compound  symmetry  theory  volume [Å³ per atom]
NaInSn2Sb4  No. 121  r2SCAN  36.5
chalcopyrite cadmium germanium diarsenide  -  r2SCAN+rVV10  24.9
K2OsO4 (potassium osmate(VI))  No. 189  r2SCAN  16.0
CsNaZrSe3  No. 63  r2SCAN  29.8